Simulation summary

Crystal; System; Functional; Remark; Result
RuF5* on CsCl-structured RuSi(110), Ru/Si-terminated, precovered with 14.4 Si nm⁻²; 0.97 nm² cell; RPBE//rev-vdW-DF2; "the same calculation in rev-vdW-DF2 missed its lab check on clean surfaces; an adsorbed state may be short-lived; it may split as it lands"; adsorption energy (negative if bound) -3.97 eV
Al(CH3)3* on Al/Ni-terminated NiAl(110) with 3.0 EtCp/nm²; 1.64 nm² cell; RPBE//rev-vdW-DF2; "the same calculation in rev-vdW-DF2 missed its lab check on clean surfaces; it may split as it lands"; adsorption energy (negative if bound) 0.25 eV
O2 on the (0001) face of ruthenium precovered by N,N′-dimethylacetamidinate at 1.9 per nm²; 1.59 nm² cell, Me-amd: N,N'-dimethylacetamidinate; RPBE//rev-vdW-DF2; "the same calculation in rev-vdW-DF2 missed its lab check on clean surfaces; an adsorbed state may be short-lived; only a state on top of the layer, and a chemisorbed one may have been missed"; adsorption energy (negative if bound) -0.17 eV
(EtCp)2Ru on the bare (100) face of Cu; coverage 0.99 per nm², intact; rev-vdW-DF2; "the same calculation in r2SCAN+rVV10 missed its lab check; partly dissociated, with a bond stretched by over 18%"; adsorption energy (negative if bound) -0.83 eV
Ti(OiPr)4 adsorbed on chlorinated monoclinic HfO2(-111), with 2.3 terminal Cl and 6.9 bridging Cl per nm²; coverage 0.57 per nm², intact; ωB97M-V//r²SCAN+rVV10; not checked against measurements; adsorption energy (negative if bound) -1.13 eV
HCN adsorbed on Al/Cu-terminated θ-CuAl2(101); -; rev-vdW-DF2; this method missed its lab check; "adsorption energy (negative if bound) -1.49 eV; formation energy (against CH4(g), NH3(g) and H2(g)) 1.72 eV"
CO2 adsorbed on Ir(211) precovered with 9.1 CO per nm²; 1.09 nm² cell; RPBE//rev-vdW-DF2; the same calculation in rev-vdW-DF2 missed its lab check on clean surfaces; adsorption energy (negative if bound) 0.28 eV
HCOOH adsorbed on hydroxylated β-Ga2O3(010) with 5.8 terminal OH and 5.8 bridging OH per nm²; coverage 0.73 per nm², intact; HSE06-D3//r²SCAN+rVV10; "not checked against measurements; partly dissociated, with a bond stretched by over 18%; at best metastable, as a reacted form is lower in r2SCAN+rVV10"; adsorption energy (negative if bound) -1.15 eV
C2H4 adsorbed on Si-terminated HfSi(210) (axes b < c < a); -; r²SCAN+rVV10//rev-vdW-DF2; the same calculation in rev-vdW-DF2 missed its lab check; "adsorption energy (negative if bound) -0.89 eV; formation energy (against CH4(g) and H2(g)) 1.73 eV"
Ni(CH2CHCH2)2 adsorbed on Ni-precovered (15.6 nm⁻²) Si-terminated NiSi2(111); 1.15 nm² cell; r²SCAN+rVV10//rev-vdW-DF2; "the same calculation in rev-vdW-DF2 missed its lab check on clean surfaces; an adsorbed state may be short-lived"; adsorption energy (negative if bound) -2.79 eV
CH3-precovered (6.5 nm⁻²), Si-terminated NbSi2(10-12) with adsorbed Nb(CH3)3Cl2; 1.53 nm² cell; r²SCAN+rVV10//rev-vdW-DF2; "the same calculation in rev-vdW-DF2 missed its lab check on clean surfaces; the surface itself rearranges; may include a further rebuilding of the surface"; adsorption energy (negative if bound) -0.58 eV
Al(EtCp)I2 adsorbed on Al-terminated Ni2Al3(10-11); -; RPBE//rev-vdW-DF2; "the same calculation in rev-vdW-DF2 missed its lab check; an adsorbate's ring lies on the surface, and has nearly left its metal; some starts fell apart, so it may be short-lived"; "adsorption energy (negative if bound) -1.22 eV; formation energy (against Al(s), CH4(g), HI(g) and H2(g)) 4.87 eV"
atomic Cl on Co/Si-terminated CoSi(100) precovered with 1.9 cyclopentadienyl (Cp) groups per nm²; 1.56 nm² cell; RPBE//rev-vdW-DF2; the same calculation in rev-vdW-DF2 missed its lab check on clean surfaces; adsorption energy (negative if bound) -2.98 eV
OH adsorbed on hydroxylated monoclinic ZrO2(001), with 7.5 bridging OH per nm²; coverage 0.93 per nm², intact; RPBE-D3//r²SCAN+rVV10; not checked against measurements; adsorption energy (negative if bound) -1.24 eV
CH3CHO adsorbate on Al/Cu-terminated η2-CuAl(001) slab (axes b < c < a); -; rev-vdW-DF2; this method missed its lab check; "adsorption energy (negative if bound) -1.95 eV; formation energy (against CH4(g), H2O(g) and H2(g)) 0.60 eV"
RhH(CO)4 on H-precovered Rh(111) (9.9 H/nm²); 1.01 nm² cell; RPBE//rev-vdW-DF2; "the same calculation in rev-vdW-DF2 missed its lab check on clean surfaces; an adsorbed state may be short-lived; it may split as it lands"; adsorption energy (negative if bound) -1.61 eV